atomic Al adsorbed on Al/Ni-terminated NiAl(110) precovered with 5.3 Al(CH3) per nm², 0.94 nm² cell by optB88-vdW//rev-vdW-DF2 (remark: the same calculation in rev-vdW-DF2 missed its lab check on clean surfaces) -> formation energy (against Al(s)) 0.04 eV, change in adsorption energy from the clean surface (positive if weaker) -0.08 eV
the reaction Al(CH3CH(CH2)CH3)2(Me-amd)* → Al(CH3CH(CH2)CH3)2* + Me-amd* on Al-terminated Ni2Al3(10-11), Me-amd: N,N'-dimethylacetamidinate by optB88-vdW//rev-vdW-DF2 (remark: the same calculation in rev-vdW-DF2 missed its lab check) -> activation barrier from the adsorbed reactant 0.44 eV, energy of the transition state relative to the gas-phase reactant -2.11 eV
Ga-Zn-O in the amorphous phase (Ga:Zn at. ratio 1:1), Zn atom (bonded to 4 O; 3.57 Å from the defect) at an O vacancy with one H 2.2 Å away (charge -1; as H on metal; the missing O was bonded to 2 Ga and 2 Zn; the metals nearest to the vacant site are Ga at 1.4 Å, Ga at 1.6 Å, Zn at 2.1 Å, Zn at 2.6 Å and Zn at 2.7 Å) by LAK on r2SCAN geometries (remark: such values missed their lab check; a learned potential made the glass; metals trap two of the electrons) -> quadrupole coupling C_Q of ⁶⁷Zn -13.1 MHz
hafnium dioxide [Pca2₁], Ta_Hf–Sc_Hf complex, charge -1, spin 1/2, about C1 symmetry, nucleus: O with 1 Ta at 2.04 Å and 2 Hf at 2.11 to 2.14 Å, 2.04 Å from the atom with the most spin by r2SCAN on HSE06 geometries (remark: the electron may be partly the host's own) -> quadrupole coupling eQVzz/h of ¹⁷O 2.49 MHz, net spin on the atom (in its Voronoi cell) 0.044 electrons